Simulation summary

Crystal, Symmetry, Functional, Formation energy referenced to the C2/c phases of PtI3 and PtBr3 [meV per atom]
PtI2Br, C2/c, DFT (r2SCAN), 25.54